Computed values

low-density non-crystalline InGaZnO4 (mass density 5.53 g/cm³), Zn atom (bonded to 3 O; to 4 O without the defect; 1.80 Å from the defect) at an O vacancy (charge +2; the missing O was bonded to 1 In, 1 Ga and 1 Zn; nearest metals Ga at 1.8 Å, Zn at 1.8 Å, In at 2.2 Å, Zn at 2.8 Å and Zn at 3.3 Å) / DFT (r2SCAN) (remark: not checked against measurements; a learned potential made the glass; without the cell's charged background, about 0.2 eV higher per unit of positive charge; with the core hole its sign may differ) / initial-state Zn 1s core-level binding energy shift relative to the Zn average in the defect-free film 0.39 eV / ΔEB(Zn 1s, initial state) with respect to the same site in the defect-free cell 0.44 eV